DFT results

r2SCAN+rVV10 gives La₂Hf₂O₇ (110) on top of CrSi₂ (101̄0) a shortest distance across of 1.70 Å.